We ran DFT (PBE) on Cd3S2Se (P3m1) (biaxial ε∥ = -0.75%, (0001) plane) and found that its strain normal to the (0001) plane is 0.633 %.
We ran revPBE on the copper zirconium phosphide Cu2ZrP2 (P-3m1) and found that its density of states within about 0.2 eV of the Fermi level is 0.141 states/eV per atom.
When the copper aluminum chromium sulfide CuAlCr4S8 (F-43m) (biaxial ε∥ = -1.5%, (001) plane) is calculated with PBE0, the theoretical band gap is 2.2 eV.
We ran DFT (PBEsol) on A15 triniobium tin (Pm-3n) and found that its density of states within about 0.2 eV of the Fermi level is 1.421 states/eV per atom.